DFT results

## Ba₂RuIrSi₂ (P4̄m2, no. 115)
r2SCAN+rVV10 results
mean Ba Bader volume: 38.3 Å³
mean Ru Bader volume: 19.8 Å³
mean Ir Bader volume: 23.6 Å³
mean Si Bader volume: 23.4 Å³

## Ag₃ThBr₂Cl₆ (C2/m, no. 12)
r2SCAN+rVV10 results
mean Ag Bader volume: 18.5 Å³
mean Th Bader volume: 19.9 Å³
mean Br Bader volume: 32.8 Å³
mean Cl Bader volume: 29.3 Å³

## Ba3Zn4Ga2 (C2/m)
DFT-r2SCAN results
mean Ba Bader volume: 30.5 Å³
mean Zn Bader volume: 26.4 Å³
mean Ga Bader volume: 30.3 Å³

## Mn₆Rh₅Pt (Immm, no. 71)
DFT-r2SCAN results
mean Mn Bader volume: 10.4 Å³
mean Rh Bader volume: 17.6 Å³
mean Pt Bader volume: 19.9 Å³

## AgCrZrS₄ (Imma, no. 74)
DFT-r2SCAN results
mean Ag Bader volume: 21.3 Å³
mean Cr Bader volume: 10.0 Å³
mean Zr Bader volume: 12.5 Å³
mean S Bader volume: 25.0 Å³

## RbK2TlCl4 (P2/m)
r2SCAN+rVV10 results
mean Rb Bader volume: 28.0 Å³
mean K Bader volume: 21.3 Å³
mean Tl Bader volume: 33.3 Å³
mean Cl Bader volume: 37.6 Å³

## Rb₂CaP₂O₆ (R3̄m, no. 166)
DFT-r2SCAN results
mean Rb Bader volume: 24.0 Å³
mean Ca Bader volume: 11.9 Å³
mean P Bader volume: 5.3 Å³
mean O Bader volume: 16.8 Å³

## AgZnScF6 (P-31c)
DFT-r2SCAN results
mean Ag Bader volume: 20.5 Å³
mean Zn Bader volume: 8.7 Å³
mean Sc Bader volume: 8.2 Å³
mean F Bader volume: 15.1 Å³

## CsKPb2Cl6 (R3)
r2SCAN+rVV10 results
mean Cs Bader volume: 40.8 Å³
mean K Bader volume: 22.3 Å³
mean Pb Bader volume: 24.0 Å³
mean Cl Bader volume: 36.2 Å³

## Cs₂SrYbAs₂ (P4̄m2, no. 115)
r2SCAN+rVV10 results
mean Cs Bader volume: 42.9 Å³
mean Sr Bader volume: 20.8 Å³
mean Yb Bader volume: 21.5 Å³
mean As Bader volume: 49.9 Å³

## CaMg₄Sn₂ (P4₂/mnm, no. 136)
DFT-r2SCAN results
mean Ca Bader volume: 16.9 Å³
mean Mg Bader volume: 11.3 Å³
mean Sn Bader volume: 57.4 Å³

## RbCrIO6 (C2)
DFT-r2SCAN results
mean Rb Bader volume: 27.0 Å³
mean Cr Bader volume: 6.9 Å³
mean I Bader volume: 8.8 Å³
mean O Bader volume: 15.3 Å³

## C₁₀H₁₄N₂O₈P₂Zn₂ (P2₁/c, no. 14)
r2SCAN+rVV10 results
mean N Bader volume: 14.1 Å³
mean H Bader volume: 5.5 Å³
mean Zn Bader volume: 11.0 Å³
mean C Bader volume: 10.8 Å³
mean P Bader volume: 3.8 Å³
mean O Bader volume: 18.1 Å³

## Ta3Al (Cmcm)
DFT-r2SCAN results
mean Ta Bader volume: 18.6 Å³
mean Al Bader volume: 13.7 Å³

## Ba₂NiAu₆Ge (R3̄m, no. 166)
DFT-r2SCAN results
mean Ba Bader volume: 26.9 Å³
mean Ni Bader volume: 12.8 Å³
mean Au Bader volume: 26.2 Å³
mean Ge Bader volume: 14.3 Å³

## MnTa3S8 (P63mc)
DFT-r2SCAN results
mean Mn Bader volume: 10.7 Å³
mean Ta Bader volume: 12.0 Å³
mean S Bader volume: 24.6 Å³